Calculated properties

Within r²SCAN on HSE06 geometries, a defect pair of calcium incorporated on the aluminum sublattice and a hydrogen interstitial in sapphire (Al2O3) (charge +2, spin 1, about C1 symmetry, nucleus: O with 4 Al at 1.88 to 2.12 Å and 1 O at 2.14 Å, 7.11 Å from the atom with the most spin) (remark: in a test radical the isotropic part was over 25% off the all-electron value) is found to have an a_iso(¹⁷O) of -36.6 MHz and a ¹⁷O anisotropic hfi parameter (A∥ − a)/2 of -34.6 MHz.
A defect pair of magnesium incorporated on the hafnium sublattice and a copper interstitial in monoclinic HfO2 in P2_1/c, no. 14 (charge 0, spin 1/2, about C1 symmetry, nucleus: O with 1 Cu at 1.91 Å, 2 Hf at 2.07 to 2.16 Å and 1 Mg at 2.14 Å, 1.91 Å from the atom with the most spin) was studied in hybrid DFT (HSE06), where its a_iso(¹⁷O) equals -43.9 MHz, its ¹⁷O anisotropic hfi parameter (A∥ − a)/2 equals -14.9 MHz, its oxygen-17 quadrupole coupling constant (QCC) equals -3.40 MHz, its η_EFG equals 0.51, its net unpaired spin inside the atomic Voronoi polyhedron equals 0.083 electrons and its s contribution to the site's PAW-sphere spin magnetisation equals 0.006 electrons.
Within hybrid DFT (HSE06), a defect pair of aluminum incorporated on the silicon sublattice and gallium incorporated on the silicon sublattice in α-quartz SiO2 in P3_221, no. 154 (charge -1, spin 1/2, about C1 symmetry, nucleus: O with 1 Si at 1.58 Å and 1 Al at 1.71 Å, 2.71 Å from the atom with the most spin) is found to have an a_iso(¹⁷O) of -8.58 MHz, a ¹⁷O anisotropic hfi parameter (A∥ − a)/2 of -6.43 MHz, an oxygen-17 quadrupole coupling constant (QCC) of -3.50 MHz, a η_EFG of 0.11, a net unpaired spin inside the atomic Voronoi polyhedron of 0.034 electrons and a s contribution to the site's PAW-sphere spin magnetisation of 0.001 electrons.
A defect pair of chlorine incorporated on the oxygen sublattice and lanthanum incorporated on the zirconium sublattice in baddeleyite (ZrO2) (charge -1, spin 1/2, on the O site with 3 Zr at a mean 2.09 Å, about C1 symmetry, nucleus: O with 4 Zr at 2.11 to 2.38 Å, 2.13 Å from the atom with the most spin) was studied in PBEsol on HSE06 geometries, where its a_iso(¹⁷O) equals 2.83 MHz, its ¹⁷O anisotropic hfi parameter (A∥ − a)/2 equals -5.11 MHz and its net unpaired spin inside the atomic Voronoi polyhedron equals 0.061 electrons.
Within DD-PBE0 on HSE06 geometries, manganese incorporated on the hafnium sublattice in HfZrO4 in Pc, no. 7 (polar orthorhombic phase, Hf and Zr in alternate (001) planes, charge -2, spin 5/2, about C1 symmetry, nucleus: O with 2 Zr at 2.07 to 2.20 Å, 1 Hf at 2.15 Å and 1 Mn at 2.34 Å, 2.34 Å from the atom with the most spin) is found to have an a_iso(¹⁷O) of -5.35 MHz, a ¹⁷O anisotropic hfi parameter (A∥ − a)/2 of -1.07 MHz, an oxygen-17 quadrupole coupling constant (QCC) of -1.55 MHz and a net unpaired spin inside the atomic Voronoi polyhedron of 0.035 electrons.
Within hybrid DFT (HSE06), a defect pair of gallium incorporated on the magnesium sublattice and a magnesium monovacancy in MgO (charge +2, spin 3/2, about C2v symmetry, nucleus: O with 6 Mg at 2.08 to 2.14 Å, 2.95 Å from the atom with the most spin, mean of 4 alike) is found to have an a_iso(¹⁷O) of -0.41 MHz, a ¹⁷O anisotropic hfi parameter (A∥ − a)/2 of -1.40 MHz, an oxygen-17 quadrupole coupling constant (QCC) of -0.53 MHz, a η_EFG of 0.66, a net unpaired spin inside the atomic Voronoi polyhedron of 0.022 electrons and an atomic p spin population ρ_p (PAW sphere) of 0.020 electrons.
Within DD-PBE0 on HSE06 geometries, a defect pair of aluminum incorporated on the silicon sublattice and a silicon-on-hafnium antisite defect in hafnon (HfSiO4) (charge -2, spin 1/2, about C1 symmetry, nucleus: O with 1 Si at 1.67 Å, 1 Al at 1.75 Å and 1 Hf at 2.22 Å, 1.67 Å from the atom with the most spin) is found to have an a_iso(¹⁷O) of -56.7 MHz, a ¹⁷O anisotropic hfi parameter (A∥ − a)/2 of -8.72 MHz, an oxygen-17 quadrupole coupling constant (QCC) of -3.64 MHz and a net unpaired spin inside the atomic Voronoi polyhedron of 0.051 electrons.
Technetium incorporated on the germanium sublattice in rutile GeO2 in P4_2/mnm, no. 136 (charge -1, spin 1, about D2h symmetry, nucleus: O with 3 Ge at 1.87 to 1.92 Å, 3.94 Å from the atom with the most spin, mean of 8 alike) was studied in hybrid DFT (HSE06), where its a_iso(¹⁷O) equals -1.30 MHz, its ¹⁷O anisotropic hfi parameter (A∥ − a)/2 equals -0.26 MHz, its oxygen-17 quadrupole coupling constant (QCC) equals 7.97 MHz, its η_EFG equals 0.05, its net unpaired spin inside the atomic Voronoi polyhedron equals 0.002 electrons and its atomic p spin population ρ_p (PAW sphere) equals 0.001 electrons.